Calculated properties

r2SCAN+D3(BJ) run on AlAsSiSe (space group P3m1, no. 156), ε_[11-20] = +2%, uniaxial finished: lowest optical phonon at the zone centre (negative if imaginary) = 69.01 cm⁻¹
SevenNet-l3i5 (machine-learned potential) run on FeIr3 (space group P2/m) finished: bulk modulus = 254 GPa
PBEsol run on NaInSTe (space group Cc, no. 9) finished: shear modulus (Hill average) = 6.41 GPa, Young's modulus (Hill average) = 17.56 GPa, Poisson's ratio (Hill average) = 0.371, longitudinal speed of sound in a polycrystal = 2.804 km/s, transverse speed of sound in a polycrystal = 1.272 km/s
optB88-vdW run on BaSr3Pd (space group I4mm, no. 107) finished: density of states within about 0.2 eV of the Fermi level = 0.629 states/eV per atom
r2SCAN+rVV10 run on ordered Sn0.25Ge0.75Se (space group Cm, no. 8) finished: calculated band gap = 1.1 eV
MACE-MPA-0 (machine-learned potential) run on Sr2PbO4-type cadmium stannate finished: energy of formation = -1.5 eV/atom
PBEsol run on Y3PTe2 (space group P-3m1, no. 164) finished: volume = 26 Å³/atom
PET-MAD-S 1.6 (machine-learned potential) run on MgLaYAl (space group F-43m, no. 216) finished: volume = 27 Å³/atom
PBEsol run on MgCd3STe3 (space group Amm2, no. 38) finished: energy of formation = -0.5 eV/atom
PET-OMat-S (machine-learned potential) run on PdPt2Sb2 (space group R-3m) finished: energy of formation = -0.4 eV/atom
PBEsol run on ordered AgI0.75Br0.25 (space group I-42m, no. 121) finished: elastic Debye temperature = 107.3 K
HSE12s run on Hg2SnSiAs4 (space group I-42m, no. 121) finished: calculated band gap = 0.0 eV
r2SCAN+rVV10+SOC run on Cd3Be2SSe4 (space group R3m) finished: volume = 23 Å³/atom
PET-OMat-S (machine-learned potential) run on MgCdMo2N4 (space group P-3m1) (remark: without LO-TO splitting) finished: top optical phonon = 715 cm-1
MACE-MPA-0 (machine-learned potential) run on KCd2BO3BrCl (space group R3, no. 146) finished: volume = 26 Å³/atom
SOGGA run on Cd4HgSeTe4 (space group I-4m2, no. 119) finished: energy of formation = -0.3 eV/atom
OFR2 run on RbAgCaH4 (space group I4mm, no. 107) finished: calculated band gap = 1.6 eV
r2SCAN run on Na2In2SeTe3 (space group C2, no. 5) finished: bulk modulus = 22 GPa
LDA run on Al4CoNi (space group P2/m) finished: volume = 12 Å³/atom
MACE-MPA-0 (machine-learned potential) run on Lu3As2Bi (space group P-3m1) finished: shear modulus (Hill average) = 40.24 GPa, Young's modulus (Hill average) = 101.1 GPa, elastic constant C11 = 113.1 GPa, elastic constant C12 = 35.90 GPa, elastic constant C13 = 53.23 GPa, elastic constant C33 = 114.6 GPa
PET-MAD-S 1.6 (machine-learned potential) run on Hf3MoIr2 (space group Cmmm) finished: volume = 18 Å³/atom
HSE06 run on Lu3RhNi2 (space group P4/mmm) finished: calculated band gap = 0.0 eV
r2SCAN run on GaAlInB2N5 (space group Cm, no. 8), (001)-plane biaxial strain: -2.4%, cell clamped out of plane finished: lowest optical phonon at the zone centre (negative if imaginary) = 114.3 cm⁻¹, mean electronic relative permittivity = 5.396, long-wavelength refractive index (mean over directions) = 2.323
rSCAN run on Pb5Ge2Si3 (space group Imm2) (remark: doubtful: it includes the strain energy of another functional's geometry) finished: energy of formation = 0.3 eV/atom